Calculated properties

Al2PSb (P1, No. 1)
functional: hybrid DFT (HSE06)
energy difference ΔE with respect to the I-42d ordered configuration: 26.77 meV per atom

BeMnSe2 (P-4m2, No. 115), UUD spin structure
functional: DFT (r2SCAN)
net magnetization: 0.42 μB per atom

In5Ta4Zn (P4/mmm, No. 123)
functional: DFT (PBEsol)
density of electronic states g(E) within roughly 0.2 eV on either side of the Fermi level: 0.563 states/eV per atom

CoZr2Si2 (Immm, No. 71)
functional: PET-OMat-S (machine-learned potential)
bulk modulus: 149 GPa